Simulation summary

formula; space group; case; functional; ionisation energy of the most stable surface (G₀W₀) [eV]; G0W0 electron affinity [eV]
Tl2SrXeS2; R-3m; (0001) surface; band alignment in G0W0 (on r2SCAN's bands); 5.57; 2.05
defect chalcopyrite ZnGa2S4; -; (100) slab; band alignment in G0W0 (on r2SCAN's bands); 8.35; 4.33
alpha-ZrNCl; -; (001) slab; band alignment in G0W0 (on r2SCAN's bands); 7.49; 4.31
PdS6Cl2; No. 14; (100) slab; band alignment in G0W0 (on r2SCAN's bands); 7.69; 4.44